Simulation summary

compound; symmetry; functional; enthalpy of formation [eV atom⁻¹]
ordered In0.5Ga0.5As; P3m1; PET-OMat-S (machine-learned potential); -0.3